BaCl2 [P-3m1] by r2SCAN+D3(BJ) -> energy difference ΔE with respect to the P6̄2m phase 165.5 meV per atom
NaO [P63/mmc] by r2SCAN -> energy difference ΔE with respect to the P6̄2m phase 745.4 meV per atom
hexagonal RbO [P6₃/mmc] by LDA -> energy difference ΔE with respect to the P6̄2m phase 36.71 meV per atom
cubic sodium disulfide [Pm3̄m] by PET-MAD-S 1.6 (machine-learned potential) -> energy difference ΔE with respect to the P6̄2m phase 418.8 meV per atom